Relaxed structures from a DFT study of these cases:
- C on O's site with added H near the interface of amorphous HfO2 on amorphous In3GaZn2O8
- C on O's site near the interface of amorphous HfO2 on amorphous In3GaZn2O8

They can include metastable forms and reference structures, such as a clean host or a free molecule. Learned potentials proposed many of the starting structures, and made any amorphous part.

A periodic cell (CGa10Hf40In30O159Zn20, charge +1, net moment 1 μB), relaxed in r2SCAN:
260
Lattice="11 0 0 0 11 0 0 0 26.6804" pbc="T T T"
O 4.362 5.727 0.328
In 1.72 9.234 0.262
O 5.064 0.001 0.499
Ga 0.83 4.069 0.74
O 3.475 8.254 0.716
In 9.625 1.823 0.94
O 10.49 5.372 0.9
Zn 5.037 1.867 1.064
O 0.422 7.752 1.129
O 6.996 5.301 1.422
Zn 6.907 7.387 1.403
O 7.393 9.646 1.471
O 8.855 7.337 1.594
In 9.595 9.386 1.778
O 0.576 2.597 1.915
O 1.941 5.062 1.944
In 4.846 9.511 1.95
O 0.677 10.198 1.885
In 1.864 0.936 1.957
In 3.634 6.513 2.089
Zn 7.19 0.414 2.251
In 8.876 5.243 2.32
O 3.555 2.138 2.412
O 6.41 2.285 2.446
Zn 5.875 4.13 2.421
Ga 0.722 6.432 2.42
O 9.209 0.398 2.455
O 5.373 7.61 2.725
O 9.139 3.186 2.768
O 3.099 10.395 2.93
Zn 2.989 3.791 3.233
O 2.097 7.315 3.34
O 4.562 5.026 3.464
O 5.739 10.72 3.535
O 10.496 5.878 3.668
In 1.504 9.239 3.696
Zn 4.184 0.851 3.843
Zn 7.699 2.45 3.894
O 10.251 9.076 3.886
In 10.949 3.349 4.005
O 7.89 5.613 4.23
O 0.647 1.257 4.295
In 9.901 0.113 4.482
In 5.744 6.609 4.602
In 9.206 7.368 4.611
O 1.808 3.965 4.715
O 7.95 0.693 4.871
O 7.26 8.106 4.854
In 6.586 9.937 5.304
O 3.436 1.304 5.52
O 6.975 3.13 5.602
O 9.734 3.602 5.714
O 3.826 6.992 5.668
Ga 8.051 4.653 5.844
O 1.785 9.417 5.786
In 2.55 5.352 6.044
In 1.478 0.99 6.249
O 6.3 5.567 6.307
O 4.736 9.712 6.436
O 10.517 0.019 6.54
O 9.852 7.827 6.537
Ga 3.289 8.523 6.527
Zn 5.411 3.667 6.73
In 7.595 1.459 6.801
Ga 4.232 0.43 6.928
Zn 0.182 9.154 6.942
O 7.416 10.395 7.202
O 3.713 4.259 7.346
O 5.551 1.621 7.404
O 0.978 5.564 7.361
In 10.646 3.985 7.639
O 8.732 5.179 7.564
O 0.714 2.165 7.928
Ga 9.115 6.961 7.934
O 2.741 0.279 7.991
Zn 6.139 6.193 8.065
O 2.739 8.105 8.247
O 8.763 2.18 8.3
In 10.184 0.59 8.592
O 6.156 4.159 8.644
O 7.5 7.494 8.712
Zn 1.415 6.714 8.876
O 0.343 9.756 8.856
In 7.029 9.566 9.035
Zn 5.334 1.639 9.303
O 10.41 7.03 9.263
Zn 1.949 1.941 9.396
In 8.024 3.818 9.44
In 4.145 4.542 9.381
In 2.41 9.757 9.537
O 10.112 4.279 9.769
O 5.158 6.463 9.766
O 8.935 10.09 9.751
O 3.776 2.552 9.871
O 5.469 10.818 9.863
O 2.506 5.642 10.196
Ga 10.429 8.769 10.27
O 10.344 1.23 10.584
O 6.654 2.475 10.658
O 2.254 0.46 10.762
Ga 9.852 5.909 10.8
O 1.285 8.115 10.766
In 6.938 6.935 10.975
O 8.02 5.197 11.111
In 3.642 7.135 11.137
O 6.706 8.952 11.147
O 1.43 2.949 11.277
O 9.128 7.627 11.302
O 3.627 9.152 11.272
In 8.723 0.298 11.492
Ga 5.236 9.963 11.51
C 6.907 1.62 11.566
In 10.34 3.015 11.798
Zn 0.731 0.381 11.877
In 3.361 2.043 11.896
O 10.624 9.717 12.038
O 3.944 4.097 12.146
In 1.913 4.798 12.112
O 10.936 5.566 12.255
O 5.96 1.343 12.402
O 5.326 6.744 12.493
In 1.22 8.34 12.842
Zn 8.229 4.006 12.929
Ga 5.031 5.059 13.239
O 2.564 6.626 13.162
In 9.057 8.621 13.158
O 10.78 1.324 13.254
O 8.063 10.482 13.271
O 5.187 10.008 13.44
O 2.676 1.067 13.575
O 6.495 4.105 13.757
Zn 5.827 8.089 13.905
O 1.114 3.923 13.976
O 7.612 7.506 14.025
O 10.672 7.62 14.063
Zn 3.373 10.413 14.346
Hf 6.47 0.393 14.391
Hf 10.968 5.644 14.441
O 9.177 4.702 14.525
O 2.289 8.794 14.612
Hf 1.15 2.033 14.727
Zn 9.832 0.586 14.859
O 4.365 5.308 14.973
O 5.274 1.929 15.126
Hf 3.169 7.001 15.309
O 0.555 10.933 15.457
O 8.114 0.433 15.56
Zn 8.265 6.65 15.579
O 4.911 8.035 15.601
O 10.42 2.408 15.7
Hf 5.853 3.907 15.768
O 1.52 5.937 15.829
O 5.773 10.674 16.12
O 2.474 2.388 16.227
O 10.038 5.996 16.347
O 3.134 10.734 16.292
O 7.519 2.827 16.422
O 6.933 5.454 16.439
Hf 9.294 3.889 16.486
Hf 1.42 9.72 16.747
Hf 4.346 1.221 16.852
O 7.684 7.953 17.036
Hf 5.845 8.9 17.205
O 4.687 3.422 17.341
O 2.545 7.846 17.255
O 10.849 8.318 17.418
Hf 7.851 0.993 17.459
O 0.18 4.112 17.609
Hf 0.69 6.439 17.686
O 9.527 10.715 17.728
Hf 2.058 3.326 17.93
O 5.952 1.265 18.297
O 9.3 2.114 18.304
O 8.655 4.655 18.256
Hf 9.074 8.819 18.348
Hf 7.104 6.016 18.392
O 5.325 7.362 18.409
O 4.526 9.88 18.525
O 7.245 10.038 18.503
O 1.344 10.668 18.52
O 3.396 1.879 18.677
O 2.231 5.19 18.724
O 0.94 2.14 19.148
Hf 10.539 0.57 19.287
O 6.007 4.818 19.391
Hf 3.643 8.143 19.392
Hf 5.267 2.999 19.452
Hf 10.111 3.701 19.475
O 10.722 5.88 19.518
O 8.378 7.207 19.501
O 1.535 7.721 19.732
O 10.049 9.48 20.021
Hf 5.92 10.678 20.041
Hf 2.546 0.673 20.112
O 6.881 2.427 20.466
O 4.56 1.036 20.726
O 9.87 1.952 20.743
Hf 1.571 5.783 20.657
O 3.664 6.57 20.668
O 2.761 9.702 20.749
O 8.761 4.513 20.757
O 5.119 9.016 20.912
O 0.683 0.179 21.038
O 4.321 3.678 21.145
O 0.542 4 21.054
Hf 9.329 6.363 21.164
Hf 0.74 9.071 21.207
O 7.372 10.655 21.363
O 2.337 1.928 21.724
O 0.143 6.984 21.887
Hf 7.517 3.469 21.981
Hf 0.361 2.145 22.113
O 8.046 7.617 22.09
Hf 4.436 5.484 22.23
O 6.449 5.189 22.389
O 2.296 5.638 22.548
Hf 3.934 9.122 22.604
Hf 4.181 2.144 22.665
Hf 8.238 9.529 22.659
O 1.993 8.556 22.833
O 10.252 9.393 22.801
O 4.213 0.025 23.108
O 8.898 5.392 23.094
O 6.218 2.347 23.232
O 8.917 2.622 23.28
O 4.837 7.356 23.278
O 4.059 4.042 23.627
O 0.625 0.669 23.732
O 0.464 3.255 23.827
Hf 7.282 6.589 23.809
Hf 1.37 6.859 23.839
O 8.637 10.924 24.241
O 7.3 8.653 24.257
Hf 9.739 4.204 24.548
O 3.232 1.829 24.56
Hf 7.541 1.7 24.677
Hf 10.521 10.243 24.697
O 3.768 9.184 24.848
O 6.145 0.185 24.91
O 10.953 5.9 24.916
O 5.775 5.779 24.993
O 2.819 6.287 25.058
O 0.593 8.492 25.241
Hf 4.137 0.107 25.256
Hf 1.191 1.883 25.281
O 8.063 3.501 25.499
O 8.416 6.26 25.501
Hf 3.866 4.301 25.599
Hf 4.506 7.364 25.587
Hf 7.287 9.886 26.066
O 10.853 0.559 26.204
O 10.612 3.109 26.194
O 9.296 9.144 26.217
O 5.305 3.134 26.336
O 2.184 3.488 26.298
Zn 6.769 4.672 26.301
Hf 10.044 7.101 26.358
O 2.389 0.294 26.498
O 6.056 8.278 26.533
O 7.936 0.947 26.628

A periodic cell (CGa10Hf40In30O159Zn20, charge +4), relaxed in r2SCAN:
260
Lattice="11 0 0 0 11 0 0 0 26.6804" pbc="T T T"
In 1.755 9.23 0.269
O 4.399 5.712 0.367
O 5.106 10.976 0.519
Ga 0.867 4.065 0.729
O 3.498 8.241 0.763
In 9.657 1.816 0.926
O 10.527 5.365 0.901
Zn 5.075 1.85 1.06
O 0.441 7.754 1.151
O 7.015 5.284 1.439
Zn 6.94 7.379 1.451
O 7.44 9.627 1.499
O 8.889 7.322 1.675
In 9.653 9.376 1.78
O 0.612 2.605 1.912
O 0.738 10.184 1.913
In 1.901 0.932 1.989
O 1.977 5.041 1.962
In 4.888 9.492 1.975
In 3.677 6.5 2.126
Zn 7.233 0.411 2.23
In 8.902 5.206 2.305
O 9.265 0.387 2.436
O 3.594 2.134 2.415
Ga 0.76 6.419 2.418
O 6.413 2.267 2.483
Zn 5.898 4.12 2.45
O 9.169 3.158 2.757
O 5.407 7.596 2.789
O 3.161 10.397 2.97
Zn 3.027 3.778 3.236
O 2.128 7.276 3.384
O 4.595 5.016 3.526
O 5.807 10.697 3.556
O 10.545 5.812 3.657
In 1.587 9.215 3.704
Zn 4.281 0.869 3.826
Zn 7.737 2.424 3.894
In 0.015 3.381 3.947
O 10.325 9.086 3.91
O 0.763 1.252 4.223
O 7.929 5.593 4.229
In 9.989 0.15 4.43
In 9.26 7.347 4.542
In 5.806 6.581 4.655
O 1.877 3.905 4.765
O 8.037 0.675 4.852
O 7.329 8.067 4.905
In 6.678 9.921 5.294
O 3.59 1.328 5.532
O 7.046 3.078 5.619
O 9.795 3.568 5.65
Ga 8.096 4.612 5.817
O 3.894 6.986 5.786
O 1.914 9.424 5.811
In 2.677 5.292 6.056
In 1.606 1.018 6.157
O 6.35 5.483 6.342
O 10.069 7.734 6.433
O 10.625 0.106 6.484
O 4.855 9.709 6.53
Ga 3.393 8.549 6.605
In 7.733 1.421 6.802
Zn 5.465 3.591 6.8
Zn 0.194 9.223 6.786
Ga 4.382 0.461 6.954
O 7.575 10.352 7.148
O 1.06 5.55 7.335
O 5.712 1.573 7.47
In 10.72 3.951 7.532
O 3.749 4.212 7.461
O 8.849 5.159 7.517
Ga 9.316 6.932 7.844
O 0.848 2.199 7.867
O 2.843 0.351 7.951
Zn 6.41 6.101 8.115
O 8.964 2.202 8.242
O 2.928 8.187 8.427
O 7.723 7.496 8.522
In 10.379 0.673 8.61
O 6.248 3.962 8.661
O 0.381 9.766 8.699
Zn 1.554 6.69 8.771
In 7.159 9.448 8.941
Zn 2.31 2.07 9.124
O 10.575 7.099 9.281
Zn 5.842 1.894 9.432
In 8.153 3.875 9.41
In 4.234 4.536 9.505
In 2.346 9.98 9.529
O 10.225 4.34 9.696
O 9.032 10.156 9.73
O 5.452 6.232 9.787
O 4.061 2.49 9.871
O 6.338 0.092 10.024
Ga 10.368 8.858 10.114
O 2.713 6.064 10.238
In 4.145 7.657 10.5
O 1.993 0.721 10.61
O 6.201 8.665 10.75
O 10.258 1.252 10.78
O 7.34 2.478 10.757
Ga 9.86 6.077 10.782
O 8.152 5.371 10.928
O 1.757 3.288 10.954
O 3.785 9.606 11.036
In 8.241 0.612 11.101
O 0.962 8.998 11.126
O 9.218 7.857 11.332
In 10.782 3.207 11.38
In 6.975 6.903 11.458
Ga 5.475 10.336 11.578
Zn 0.641 0.159 11.849
In 3.33 1.974 11.843
In 2.1 5.069 12.011
O 4.025 4.136 12.083
O 10.947 5.421 12.117
Zn 6.404 3.014 12.334
O 5.271 1.219 12.371
O 4.969 6.895 12.491
O 7.425 10.42 12.637
O 9.309 3.126 12.854
In 0.957 8.48 13.132
O 10.511 10.186 13.113
In 8.88 8.866 13.183
Ga 4.771 5.262 13.322
O 2.179 0.95 13.381
C 8.933 2.029 13.381
O 2.067 6.6 13.505
O 7.646 1.973 13.575
O 5.003 9.992 13.56
O 6.28 4.322 13.711
O 7.383 7.505 13.671
O 1.153 3.821 13.784
Zn 5.562 8.173 13.892
O 10.36 7.479 14.015
Hf 6.335 0.455 14.287
Hf 0.085 5.592 14.297
Zn 3.237 10.491 14.309
Zn 9.823 0.532 14.554
O 2.14 8.854 14.81
Hf 1.234 2.074 14.858
O 5.062 1.915 15.095
O 4.125 5.304 15.063
O 9.382 5.213 15.238
O 8.12 0.021 15.337
Zn 7.924 6.564 15.312
Hf 2.998 7.013 15.448
O 0.507 0.136 15.534
O 10.401 2.478 15.482
O 4.793 8.016 15.638
Hf 5.722 3.852 15.722
O 1.238 6.005 15.962
O 5.861 10.791 16.219
O 2.477 2.541 16.255
O 7.42 2.635 16.261
O 3.07 10.825 16.263
O 6.772 5.392 16.405
Hf 9.174 3.648 16.547
Hf 1.34 9.813 16.725
Hf 4.378 1.196 16.939
O 7.66 7.872 16.89
Hf 7.787 0.749 17.247
Hf 5.809 8.887 17.177
O 10.794 8.209 17.349
O 4.74 3.351 17.377
O 2.533 7.823 17.356
O 0.125 4.127 17.595
O 9.509 10.648 17.679
Hf 0.842 6.546 17.932
Hf 1.989 3.337 18.015
O 8.681 4.739 18.148
O 9.227 2.078 18.162
Hf 9.033 8.741 18.306
O 5.999 1.222 18.36
Hf 7.049 6.002 18.353
O 5.338 7.38 18.427
O 4.507 9.889 18.488
O 7.233 9.942 18.458
O 1.297 10.672 18.523
O 3.35 1.866 18.698
O 2.25 5.161 18.817
O 0.857 2.125 19.136
Hf 10.463 0.542 19.27
O 6.005 4.798 19.385
Hf 5.273 2.978 19.495
Hf 10.063 3.689 19.463
O 8.327 7.183 19.472
Hf 3.671 8.15 19.459
O 10.705 5.879 19.557
O 1.524 7.667 19.729
O 10.049 9.415 19.957
Hf 5.922 10.689 20.03
Hf 2.505 0.659 20.14
O 6.856 2.422 20.532
O 4.534 1.008 20.736
O 9.807 1.947 20.69
O 8.699 4.517 20.698
O 3.638 6.576 20.732
Hf 1.549 5.739 20.777
O 2.711 9.688 20.75
O 5.081 9.021 20.9
O 0.611 0.163 21.029
O 0.494 3.969 21.046
O 4.293 3.671 21.163
Hf 9.294 6.352 21.168
Hf 0.694 9.058 21.23
O 7.385 10.619 21.329
O 2.292 1.903 21.742
O 0.13 6.96 21.906
Hf 7.529 3.468 22.02
Hf 0.294 2.103 22.123
O 8.035 7.608 22.104
Hf 4.443 5.467 22.272
O 6.446 5.183 22.407
O 2.286 5.602 22.625
Hf 3.917 9.104 22.631
Hf 4.171 2.126 22.677
Hf 8.21 9.522 22.683
O 1.975 8.544 22.841
O 10.228 9.381 22.795
O 4.223 0 23.122
O 8.893 5.351 23.078
O 6.221 2.338 23.254
O 8.953 2.585 23.273
O 4.829 7.351 23.302
O 0.607 0.648 23.73
O 4.071 4.021 23.656
O 0.48 3.232 23.818
Hf 7.286 6.575 23.831
Hf 1.387 6.864 23.9
O 7.285 8.634 24.284
O 8.636 10.905 24.263
Hf 9.766 4.182 24.546
O 3.232 1.796 24.559
Hf 7.543 1.685 24.694
Hf 10.519 10.227 24.711
O 6.156 0.168 24.926
O 10.954 5.888 24.924
O 3.755 9.168 24.88
O 5.781 5.771 25.012
O 2.828 6.289 25.119
Hf 4.152 0.091 25.273
Hf 1.212 1.864 25.275
O 0.601 8.479 25.263
O 8.082 3.493 25.488
O 8.429 6.256 25.515
Hf 3.897 4.297 25.627
Hf 4.524 7.359 25.624
Hf 7.293 9.87 26.097
O 10.875 0.535 26.212
O 10.637 3.098 26.192
O 9.305 9.121 26.238
O 5.336 3.115 26.339
O 2.21 3.471 26.294
Zn 6.793 4.659 26.313
Hf 10.06 7.086 26.373
O 2.416 0.289 26.524
O 6.068 8.266 26.59
O 7.941 0.942 26.656

A periodic cell (CGa10Hf40In30O159Zn20, charge +4), relaxed in r2SCAN:
260
Lattice="11 0 0 0 11 0 0 0 26.6804" pbc="T T T"
In 1.756 9.23 0.27
O 4.397 5.713 0.364
O 5.11 10.971 0.518
Ga 0.863 4.062 0.729
O 3.499 8.239 0.763
In 9.655 1.812 0.926
O 10.526 5.364 0.897
Zn 5.083 1.843 1.065
O 0.44 7.754 1.148
O 7.016 5.277 1.435
Zn 6.939 7.373 1.449
O 7.442 9.63 1.499
O 8.889 7.32 1.659
In 9.656 9.373 1.78
O 0.611 2.603 1.909
O 0.743 10.182 1.915
In 1.902 0.933 1.997
O 1.979 5.039 1.959
In 4.891 9.49 1.979
In 3.682 6.498 2.128
Zn 7.239 0.401 2.26
In 8.903 5.209 2.306
O 9.269 0.385 2.436
O 3.6 2.13 2.418
Ga 0.766 6.419 2.414
O 6.422 2.261 2.483
Zn 5.904 4.114 2.456
O 9.174 3.161 2.756
O 5.412 7.593 2.789
O 3.166 10.397 2.971
Zn 3.034 3.776 3.235
O 2.133 7.274 3.381
O 4.6 5.015 3.526
O 5.81 10.689 3.567
O 10.548 5.817 3.652
In 1.593 9.213 3.709
Zn 4.286 0.865 3.833
Zn 7.747 2.431 3.896
O 10.329 9.087 3.905
In 0.018 3.39 3.951
O 0.773 1.26 4.22
O 7.935 5.598 4.23
In 9.999 0.154 4.43
In 9.267 7.351 4.546
In 5.815 6.583 4.66
O 1.884 3.904 4.763
O 8.045 0.681 4.852
O 7.335 8.074 4.899
In 6.685 9.924 5.31
O 3.608 1.332 5.541
O 7.046 3.088 5.613
O 9.805 3.59 5.654
Ga 8.107 4.618 5.823
O 3.903 6.991 5.786
O 1.931 9.416 5.809
In 2.676 5.298 6.053
In 1.623 1.056 6.16
O 6.366 5.49 6.348
O 10.082 7.746 6.429
O 10.652 0.108 6.473
Ga 3.409 8.554 6.61
O 4.867 9.72 6.551
In 7.72 1.436 6.801
Zn 5.474 3.6 6.802
Zn 0.222 9.225 6.79
Ga 4.382 0.472 6.979
O 7.589 10.371 7.156
O 1.061 5.553 7.333
O 5.712 1.584 7.496
O 3.761 4.227 7.451
O 8.856 5.171 7.53
In 10.715 3.958 7.561
Ga 9.314 6.95 7.836
O 0.87 2.221 7.856
O 2.839 0.364 7.966
Zn 6.431 6.102 8.126
O 8.976 2.234 8.204
O 2.941 8.199 8.434
O 7.716 7.528 8.485
In 10.385 0.687 8.568
O 6.254 3.964 8.667
O 0.395 9.772 8.698
Zn 1.558 6.708 8.754
In 7.162 9.467 8.95
Zn 2.255 2.084 9.198
O 10.579 7.111 9.267
In 8.162 3.863 9.418
Zn 5.835 1.91 9.467
In 4.245 4.543 9.489
In 2.362 9.992 9.542
O 9.036 10.158 9.732
O 10.232 4.325 9.753
O 5.454 6.24 9.788
O 4.044 2.51 9.897
O 6.338 0.102 10.043
Ga 10.377 8.864 10.104
O 2.717 6.066 10.214
In 4.15 7.658 10.499
O 10.32 1.278 10.647
O 2.05 0.71 10.664
O 7.355 2.468 10.77
O 8.142 5.424 10.846
Ga 9.867 6.077 10.755
O 6.223 8.667 10.767
O 1.678 3.258 11.014
In 8.308 0.622 11.108
O 0.96 9.02 11.132
O 3.807 9.6 11.055
O 9.226 7.875 11.326
In 10.699 3.195 11.527
In 6.968 6.898 11.477
Ga 5.511 10.323 11.584
Zn 0.608 0.178 11.814
In 3.337 2.011 11.881
In 2.058 5.088 11.968
O 3.945 4.145 12.108
O 10.97 5.539 12.119
O 5.306 1.242 12.436
Zn 6.581 2.852 12.522
O 4.971 6.876 12.501
O 7.396 10.469 12.654
O 9.055 3.677 12.894
O 9.34 1.533 13
In 0.949 8.485 13.132
O 10.526 10.195 13.141
C 8.556 2.548 13.177
In 8.871 8.887 13.153
Ga 4.756 5.23 13.314
O 2.201 0.981 13.422
O 2.061 6.596 13.513
O 4.987 9.992 13.592
O 6.246 4.281 13.74
O 7.382 7.521 13.672
O 1.028 3.817 13.795
Zn 5.549 8.16 13.901
O 10.335 7.527 14.045
Hf 6.277 0.455 14.284
Hf 0.065 5.64 14.288
Zn 3.205 10.496 14.326
Zn 9.858 0.373 14.734
Hf 1.183 2.071 14.845
O 2.146 8.846 14.804
O 5.058 1.926 15.11
O 4.109 5.298 15.061
O 8.071 0.134 15.29
O 9.399 5.246 15.295
Zn 7.927 6.582 15.318
O 10.283 2.337 15.4
Hf 2.992 7.001 15.435
O 0.577 0.105 15.573
O 4.787 8.004 15.648
Hf 5.698 3.879 15.748
O 1.231 6.012 15.965
O 2.445 2.509 16.239
O 7.401 2.666 16.245
O 5.846 10.783 16.21
O 3.104 10.783 16.294
O 6.733 5.436 16.402
Hf 9.197 3.624 16.513
Hf 1.39 9.771 16.766
Hf 4.362 1.195 16.942
O 7.656 7.898 16.882
Hf 7.761 0.775 17.249
Hf 5.795 8.883 17.183
O 4.68 3.364 17.387
O 2.53 7.83 17.356
O 10.791 8.215 17.359
O 0.111 4.048 17.544
O 9.488 10.653 17.642
Hf 0.842 6.558 17.931
Hf 1.989 3.317 18.001
O 8.665 4.711 18.119
O 9.2 2.067 18.158
O 5.983 1.234 18.349
Hf 9.021 8.749 18.297
Hf 7.053 5.991 18.352
O 5.34 7.378 18.44
O 4.506 9.883 18.506
O 7.222 9.959 18.459
O 1.293 10.653 18.546
O 3.334 1.845 18.698
O 2.225 5.146 18.804
O 0.848 2.113 19.134
Hf 10.451 0.532 19.262
Hf 10.048 3.676 19.444
O 5.999 4.791 19.378
Hf 5.253 2.98 19.499
O 10.7 5.857 19.529
O 8.334 7.18 19.46
Hf 3.679 8.144 19.477
O 1.522 7.66 19.727
O 10.036 9.43 19.946
Hf 5.912 10.69 20.037
Hf 2.49 0.655 20.152
O 6.84 2.416 20.527
O 4.522 1.007 20.739
O 9.791 1.939 20.675
O 8.683 4.51 20.675
O 3.632 6.556 20.726
Hf 1.539 5.723 20.77
O 2.703 9.684 20.762
O 5.074 9.018 20.913
O 0.594 0.161 21.032
O 0.472 3.962 21.042
O 4.277 3.671 21.163
Hf 9.289 6.34 21.157
Hf 0.685 9.053 21.228
O 7.374 10.612 21.336
O 2.278 1.903 21.749
O 0.122 6.952 21.885
Hf 7.525 3.461 22.013
Hf 0.272 2.098 22.122
O 8.033 7.596 22.096
Hf 4.435 5.466 22.28
O 6.439 5.176 22.403
O 2.274 5.593 22.62
Hf 3.904 9.106 22.641
Hf 4.16 2.125 22.68
Hf 8.206 9.51 22.681
O 1.962 8.539 22.84
O 10.224 9.368 22.791
O 4.213 0.002 23.126
O 8.89 5.336 23.062
O 6.217 2.333 23.247
O 8.957 2.576 23.258
O 4.812 7.348 23.3
O 0.6 0.644 23.729
O 4.066 4.018 23.659
O 0.475 3.227 23.816
Hf 7.288 6.565 23.828
Hf 1.385 6.856 23.9
O 7.281 8.623 24.28
O 8.635 10.896 24.254
Hf 9.762 4.179 24.542
O 3.228 1.795 24.563
Hf 7.544 1.675 24.683
Hf 10.517 10.22 24.709
O 6.154 0.164 24.922
O 10.952 5.883 24.919
O 3.75 9.168 24.881
O 5.78 5.771 25.009
O 2.826 6.286 25.117
Hf 4.149 0.092 25.277
Hf 1.206 1.86 25.274
O 0.599 8.473 25.263
O 8.07 3.491 25.465
O 8.434 6.244 25.503
Hf 3.89 4.294 25.631
Hf 4.524 7.357 25.626
Hf 7.292 9.871 26.099
O 10.874 0.527 26.21
O 10.628 3.094 26.189
O 9.301 9.118 26.234
O 5.328 3.114 26.346
O 2.201 3.47 26.29
Zn 6.787 4.65 26.311
Hf 10.058 7.084 26.371
O 2.416 0.289 26.526
O 7.946 0.942 26.643
O 6.069 8.263 26.59
